Computed values

* O vacancy near the interface of amorphous Al2O3 on one-layer MoS2, at a depth of 2.6 Å in amorphous Al2O3 from interface 2, 3-fold coordinated by Al: HSE06+D3(BJ) (remark: one site in one model; this method missed its lab check) frozen-geometry 0 → +1 transition level above the valence-band top of monolayer MoS2 0.60 eV, Franck-Condon relaxation energy in charge state +1 after the vertical transition from 0 1.46 eV, mass-weighted atomic displacement on charge capture or emission, ΔQ (+1/0) 2.7 amu^½ Å